{"compound": "reduced-density amorphous InGaZnO4 (ρ = 5.53 g cm⁻³)", "system": "Zn atom (bonded to 5 O at 1.93 to 2.45 Å), defect-free, quenched sample 5", "method": "r2SCAN with semicore states", "remark": "such values missed their lab check; a learned potential made the glass", "quadrupole coupling C_Q of ⁶⁷Zn [MHz]": -33.3}